First-principles data

Hg₃ZnSTe₃ (R3m); HSE06; theoretical band gap 0.0 eV
MgInGaHfO₆ (R3); HSE06; theoretical band gap 4.6 eV
WCoPt (Imm2), -2% uniaxial strain along [010]; HSE06; theoretical band gap 0.0 eV
Zn2AlPN4 (I-4); HSE06; theoretical band gap 4.4 eV
HfZr₂MoN₄ (P6̄m2); HSEsol; theoretical band gap 0.0 eV
Cd₂MgSTe₂ (Cm); HSE06; theoretical band gap 1.9 eV
SrCd₄Se₂S₃ (Immm); evGW0@PBEsol; theoretical band gap 1.0 eV
In₃GaAs₃Sb (Pmm2), on the lattice of In3GaP3Sb; optB88-vdW; theoretical band gap 0.0 eV